Simulation summary

α-quartz SiO₂(0001) slab with 2.8 HF adsorbed per nm² of its initially bare, Si–O–Si-bridged face, reaction HF(g) → HF(surface, split or whole), surface area of 1.44 nm² per cell; HSE06//r2SCAN+rVV10 (remark: not checked against measurements; a rebuilt layer, which a real surface needn't reach); mean energy of reaction for building up this coverage from zero: -1.13 eV; mean reaction energy between 1.4 nm⁻² and this coverage: -1.03 eV
F on O's site in amorphous InGaZnO4 (cooled at 270 K/ps), at an O site originally bonded to Ga at 1.89 Å, Zn at 2.04 Å, Zn at 2.04 Å, Zn at 2.10 Å, Fermi level at the conduction band minimum, against ½F2 and ½O2; HISS (remark: a learned potential made the glass; not checked against measurements; one site in one model; may include the glass's own relaxation; includes a lasting rearrangement of the glass); formation energy in charge state -1: -0.20 eV
H-covered Si(001)-2×1, strained by −3.0% in its plane, reaction GeH4(g) + H* → GeH3* + H2(g) (exchange with a surface group; the two bonds swap partners) at a surface Si atom, A = 2.22 nm² per surface cell; ωB97M-V//r2SCAN+rVV10 (remark: not checked against measurements; a lower path may exist); forward reaction barrier from the adsorbed state: 2.97 eV; transition-state energy relative to the separated reactants: 2.73 eV; reverse reaction barrier relative to the adsorbed product state: 3.05 eV; ΔE‡_overall, largest rise from any state to a subsequent one, desorption step included: 2.97 eV
HfO2 in Pca21, interstitial H, charge 0, spin 1/2, about C1 symmetry, nucleus: Hf with 7 O at 2.05 to 2.22 Å, 4.6 Å from the atom with the most spin; HSE06 (remark: hardly checked against measurements for such a metal; this charge is never the stable one; the electron may be partly the host's own; the orbital term is left out, and may be large; the isotropic part lacks core polarization); smallest-magnitude principal value of the ¹⁷⁷Hf hyperfine tensor: 27.8 MHz; hafnium-177 hyperfine interaction tensor eigenvalue with the middle absolute value: 29.1 MHz; largest-magnitude principal value of the ¹⁷⁷Hf hyperfine tensor: 31.4 MHz
single H atom adsorbed on Ru(0001); r2SCAN+rVV10 (remark: the program warned about an electronic state); d_TS(ad–Ru), shortest, lowest-barrier hop: 1.80 Å; vertical distance above the clean surface's outermost atom at the saddle of the minimum-barrier hop: 1.21 Å; QTAIM (Bader) charge at the saddle point of the lowest-barrier hop: -0.26 e; absolute value of the Hirshfeld-projected spin moment on the adatom, easiest-hop TS: 0.00 μ_B